Calculated properties

Within r²SCAN, Co3Ag (P-6m2, No. 187) (remark: doubtful: it includes the strain energy of another functional's geometry) is found to have a heat of formation of 0.3 eV/atom.
Within GGA-PBEsol, brannerite-type CdV2O6 is found to have a heat of formation of -2.2 eV/atom.
Within GGA-PBE, MgZn3O4 (Pm, No. 6) (remark: doubtful: it includes the strain energy of another functional's geometry) is found to have a heat of formation of -1.7 eV/atom.
Sr2SeSO2 (Cc) was studied in r²SCAN (remark: doubtful: it includes the strain energy of another functional's geometry), where its heat of formation equals -1.9 eV/atom.